Nb3MoC2N2 (Pmm2) by PET-OMat-S (machine-learned potential) → lowest ω_opt(Γ) (< 0 if imaginary) -41.32 cm⁻¹
Ca2H2O2ClBr (P3m1) by DFT (r2SCAN) → lowest ω_opt(Γ) (< 0 if imaginary) 61.52 cm⁻¹
ordered InAs0.25P0.75 (Pm-3m), +1% [110] uniaxial strain by GFN1-xTB (tight binding) → lowest ω_opt(Γ) (< 0 if imaginary) 31.57 cm⁻¹
titanium vanadium silicide (TiVSi) (P4/nmm) by HISS → lowest ω_opt(Γ) (< 0 if imaginary) 178.7 cm⁻¹
Sn3S4Te2 (P3m1) by r2SCAN+rVV10 → lowest ω_opt(Γ) (< 0 if imaginary) 16.74 cm⁻¹
ordered Mg0.2Zn0.8O (R-3m) by SevenNet-0 (machine-learned potential) → lowest ω_opt(Γ) (< 0 if imaginary) 67.97 cm⁻¹
SrCa2Zn2 intermetallic (Cmmm) by DFT-PBEsol → lowest ω_opt(Γ) (< 0 if imaginary) 70.46 cm⁻¹
ordered GaP0.2As0.2Sb0.6 (R3m) by DFT (r2SCAN) → lowest ω_opt(Γ) (< 0 if imaginary) 37.54 cm⁻¹
BaTa2O6 (Pbam) by DFT-PBEsol → lowest ω_opt(Γ) (< 0 if imaginary) 51.45 cm⁻¹, ⟨ε∞⟩ 4.955, long-wavelength refractive index n∞ averaged over polarisation directions 2.226
platinum palladium silicide (PtPdSi) (F-43m) by HSEsol → lowest ω_opt(Γ) (< 0 if imaginary) 186.4 cm⁻¹
Mg2CdSc6Hg3 (Cmmm) by DFT (r2SCAN) → lowest ω_opt(Γ) (< 0 if imaginary) 32.62 cm⁻¹
rubidium lithium thorium oxide (Rb2Li2ThO4) (C2/m) by r2SCAN+D3(BJ)-ATM → lowest ω_opt(Γ) (< 0 if imaginary) 47.56 cm⁻¹, ⟨ε∞⟩ 3.227, long-wavelength refractive index n∞ averaged over polarisation directions 1.796
Cd2ZnSTe2 (Cm) by DFT-PBEsol → lowest ω_opt(Γ) (< 0 if imaginary) 40.78 cm⁻¹, average lattice thermal conductivity at room temperature 5.362 W/mK, mean κ_lat of the monoisotopic crystal at room temperature 5.475 W/mK
PtPd2 intermetallic (P-3m1), ε_biax = +2% in the (0001) plane by DFT-PBEsol → lowest ω_opt(Γ) (< 0 if imaginary) 87.94 cm⁻¹
sodium lead sulfide (Na2Pb2S3) (C2/m) by PET-OMAD-S (machine-learned potential) → lowest ω_opt(Γ) (< 0 if imaginary) 40.34 cm⁻¹
magnesium mercury zinc selenide (MgHgZnSe3) (P3m1), ε_biax = -3% in the (11-20) plane by PET-MAD-S 1.6 (machine-learned potential) → lowest ω_opt(Γ) (< 0 if imaginary) 27.93 cm⁻¹